First-principles data

r2SCAN+rVV10 run on C16H8Fe3N2O9S2 (P-1), 57Fe Mössbauer spectrum finished: site-averaged ⁵⁷Fe isomer shift δ_IS referenced to bcc iron = -0.20 mm/s
r2SCAN run on CeFe3B2 (No. 65), recoil-free γ-ray resonance absorption by iron-57 finished: site-averaged ⁵⁷Fe isomer shift δ_IS referenced to bcc iron = -0.03 mm/s
r2SCAN run on Ti4Fe5Al (P4/mmm), 57Fe Mössbauer spectrum finished: site-averaged ⁵⁷Fe isomer shift δ_IS referenced to bcc iron = -0.18 mm/s
r2SCAN+rVV10 run on C11H8Fe2O7Te2 (No. 2), recoil-free γ-ray resonance absorption by iron-57 finished: site-averaged ⁵⁷Fe isomer shift δ_IS referenced to bcc iron = -0.18 mm/s
r2SCAN run on ScTi4Fe5 (No. 123), recoil-free γ-ray resonance absorption by iron-57 finished: site-averaged ⁵⁷Fe isomer shift δ_IS referenced to bcc iron = -0.26 mm/s
r2SCAN run on Ti2Fe2RhIrAl2 (No. 115), recoil-free γ-ray resonance absorption by iron-57 finished: site-averaged ⁵⁷Fe isomer shift δ_IS referenced to bcc iron = 0.23 mm/s